BaF2 (P4/nmm), -1.5% uniaxial strain along [110], other dimensions held by DFT-PBEsol -> energy relative to the unstrained structure 0.906 meV atom⁻¹, σ_uniaxial (tensile > 0) -1.129 GPa
Ge13SiC2 (Cm), -3% uniaxial strain along [001], other dimensions held by DFT-r2SCAN -> energy relative to the unstrained structure 9.890 meV atom⁻¹, σ_uniaxial (tensile > 0) -5.591 GPa
Bi2InS4I (C2/m, no. 12), +3% biaxial strain parallel to (001) by DFT-r2SCAN -> energy relative to the unstrained structure 11.58 meV atom⁻¹, ⟨σ∥⟩ (tension positive) 2.196 GPa
Sc2H2FBr3 (P3m1, no. 156), applied [11-20]–[0001] shear of +2.25% by PET-MAD-S 1.6+D3(BJ) (machine-learned potential) -> energy relative to the unstrained structure 0.221 meV atom⁻¹, σ_shear 0.205 GPa
HfZr2N (Immm, no. 71), +1.5% biaxial strain parallel to (001) by DFT-r2SCAN (remark: doubtful) -> energy relative to the unstrained structure 8.309 meV atom⁻¹
Ni8N (Fm-3m), +0.5% uniaxial strain along [001] by MACE-MPA-0 (machine-learned potential) -> energy relative to the unstrained structure 0.135 meV atom⁻¹, σ_uniaxial (tensile > 0) 0.842 GPa
Cd4Hf3SnO12 (P-1, no. 2), uniaxially strained by -3% along [001] by PET-OMat-S (machine-learned potential) -> energy relative to the unstrained structure 8.892 meV atom⁻¹, σ_uniaxial (tensile > 0) -7.567 GPa
wurtzite InN (P63mc), +4.5% shear strain between [11-20] and [1-100] by GFN1-xTB (tight binding) -> energy relative to the unstrained structure 3.385 meV atom⁻¹, σ_shear 1.380 GPa
SiO2 (P6222), -1.6% uniaxial strain along [0001] by PET-OMat-S+D3(BJ) (machine-learned potential) -> energy relative to the unstrained structure 1.091 meV atom⁻¹, σ_uniaxial (tensile > 0) -1.549 GPa
TiSnPtTe6 (Cm, no. 8), -3.6% biaxial strain parallel to (010) by r2SCAN+rVV10 (remark: doubtful: two programs disagree under rev-vdW-DF2) -> energy relative to the unstrained structure 15.46 meV atom⁻¹
tantalum monophosphide (I41md, no. 109), uniaxially strained by -1% along [001] by DFT-PBEsol -> energy relative to the unstrained structure 1.274 meV atom⁻¹, σ_uniaxial (tensile > 0) -2.483 GPa
Pb6CdS7 (I4/mmm, no. 139), (001) plane strained biaxially by +1%, remaining dimensions unchanged by DFT-PBEsol -> energy relative to the unstrained structure 2.135 meV atom⁻¹, ⟨σ∥⟩ (tension positive) 1.442 GPa
W2TiMoS8 (P3m1, no. 156), -1.6% biaxial strain parallel to (0001) by BEEF-vdW -> energy relative to the unstrained structure 8.005 meV atom⁻¹, ⟨σ∥⟩ (tension positive) -4.002 GPa
Ta4SnC2Se (P-6m2, no. 187), uniaxially strained by +1.5% along [1-100] by DFT-PBEsol (remark: doubtful) -> energy relative to the unstrained structure 2.293 meV atom⁻¹
Pb2In2S3Po2 (P-3m1, no. 164), +2.4% biaxial strain parallel to (0001) by r2SCAN+rVV10 -> energy relative to the unstrained structure 7.429 meV atom⁻¹, ⟨σ∥⟩ (tension positive) 1.768 GPa
GeI3 (R-3, no. 148), (10-10) plane strained biaxially by +3%, remaining dimensions unchanged by r2SCAN+D3(BJ) -> energy relative to the unstrained structure 3.304 meV atom⁻¹, ⟨σ∥⟩ (tension positive) 0.422 GPa
Sn3SeTe2 (P-3m1), +1% uniaxial strain along [0001], other dimensions held by DFT-PBEsol -> energy relative to the unstrained structure 0.623 meV atom⁻¹, σ_uniaxial (tensile > 0) 0.700 GPa
Ti5Cr (Cmmm, no. 65), applied [001]–[010] shear of +1.5% by MACE-MPA-0 (machine-learned potential) -> energy relative to the unstrained structure 0.390 meV atom⁻¹, σ_shear 0.521 GPa
La4Ti3O12 (R-3, no. 148), -3% biaxial strain parallel to (11-20) by PET-MAD-S 1.6+D3(BJ) (machine-learned potential) -> energy relative to the unstrained structure 21.25 meV atom⁻¹, ⟨σ∥⟩ (tension positive) -9.982 GPa
anatase TiO2 (I41/amd), -1% uniaxial strain along [100] by rigid-ion Morse (force field) -> energy relative to the unstrained structure 0.880 meV atom⁻¹, σ_uniaxial (tensile > 0) -2.478 GPa
PdPbI6 (R-3m, no. 166), +0.75% biaxial strain parallel to (0001) by DFT-PBEsol -> energy relative to the unstrained structure 0.299 meV atom⁻¹, ⟨σ∥⟩ (tension positive) 0.149 GPa
PtRhCo8 (P4/m, no. 83), +1% biaxial strain parallel to (001) by SevenNet-l3i5 (machine-learned potential) -> energy relative to the unstrained structure 0.844 meV atom⁻¹, ⟨σ∥⟩ (tension positive) 1.101 GPa
LaAu2Li2 (I4/mmm, no. 139), +0.8% biaxial strain parallel to (001) by CHGNet 0.3.0 (machine-learned potential) (remark: doubtful: it relaxed to a cell whose proportions differ from the given one's by over 8%) -> energy relative to the unstrained structure 0.506 meV atom⁻¹, ⟨σ∥⟩ (tension positive) 0.485 GPa
C6H6N4O2 (P-1, no. 2), -2% biaxial strain parallel to (100) by SevenNet-0+D3(BJ) (machine-learned potential) -> energy relative to the unstrained structure 0.907 meV atom⁻¹, ⟨σ∥⟩ (tension positive) -0.823 GPa